With MACE-MPA-0+D3(BJ) (machine-learned potential), we obtain for W4S5Se3 (Pm, #6) (Pm ordering, 35% unlike pairs) an energy of formation of -0.80 eV per atom.